Computed values

r2SCAN+rVV10 predicts that a surface O atom (bonded to 2 Hf, and to Ga of the adsorbate; 0.7 Å below the adsorbate-free surface's top heavy atom) beside the adsorbed product of the step O-GaEt2* + H2O → O-GaEt(OH)* + C2H6 (earlier: GaEt3 binds at O-H and loses Et as C2H6) on hydroxylated (-111) surface of monoclinic HfO2 with 2.3 terminal and 2.3 bridging OH groups per nm² (adsorbed at an areal density of 0.76/nm²) (remark: the product may have lower forms) has a smallest bonded O–Hf distance of 2.01 Å, a longest O-Hf bond distance of 2.15 Å and an O(surface)-Ga(adsorbate) bond distance of 1.83 Å.